DFT results

CrPt6Ga (P4/mmm), Sn substituting for Ga, 1 in 4 / LDA / DOS within ~0.4 eV of EF: 0.954 states/eV per atom / degree of spin polarisation around EF: 45.74 % / net spin magnetization integrated over the cell: 10.09 Bohr magnetons / maximum local spin moment: 2.566 Bohr magnetons
2H-TaSe2 (P63/mmc), Sn substituting for Se, 1 in 16 / rVV10 / substitution energy: 2.04 eV
L21 TaCo₂Al, Al-site Ni (NiAl), 1 of 8 replaced / r²SCAN (remark: doubtful) / DOS within ~0.4 eV of EF: 0.358 states/eV per atom / degree of spin polarisation around EF: 65.89 % / net spin magnetization integrated over the cell: 13 Bohr magnetons / maximum local spin moment: 1.073 Bohr magnetons
bcc vanadium, substitutional Pt atom (Pt_V), with 12.5% platinum / HSE06 / DOS within ~0.4 eV of EF: 0.761 states/eV per atom
cubic Rb₃BiS₄ (I-43m) / HSE06 / atomic volume: 34.1 Å3/atom
monoclinic Gd₂Bi₂S₃O₃ (Cm) / PBEsol / ρ: 6.657 g/cm^3 / mean distance to the closest neighbouring atom: 2.324 Å / length of lattice vector a: 8.266 Å / cell length b: 9.387 Å / unit cell dimension c: 5.646 Å / ∠(a, c) of the conventional cell: 93.31 °
trigonal MnPd₂O₆ (P-31m), nanosheet, 2-layer stack / HSE06 / orientationally averaged effective hole mass (harmonic average): 2.160 m0 / maximum local spin moment: 2.829 Bohr magnetons
beta-lithium hexafluorovanadate(III), neutral vanadium-on-Li antisite defect (site 5 of 5), 60-atom supercell, elemental reference states / r²SCAN+rVV10 / ΔEf: 1.91 eV